Computed values

1. Fe4Al11 (P-1): r2SCAN C11 236 GPa, C12 67.2 GPa, C13 88.5 GPa, C22 256 GPa, C23 85.4 GPa, C33 243 GPa
2. Sr2SnBiP (P21/m): r2SCAN+rVV10 C46 -6.0 GPa
3. NASICON-type KSn2(PO4)3: r2SCAN C15 1.8 GPa
4. ordered GeSe0.75S0.25 (P-1): r2SCAN+rVV10 C45 0.3 GPa, C46 0.0 GPa, C56 -0.1 GPa
5. MnZn5 (Cm): r2SCAN C46 -4.3 GPa
6. Y3Zn9Si2 (Immm): r2SCAN C11 160 GPa, C12 52.0 GPa, C13 49.2 GPa, C22 138 GPa, C23 62.5 GPa, C33 165 GPa
7. Sr7Al4Si9 (Fmm2): r2SCAN C44 37.3 GPa, C55 29.5 GPa, C66 33.6 GPa
8. La3YGe2 (Immm): r2SCAN C44 26.1 GPa, C55 23.9 GPa, C66 37.4 GPa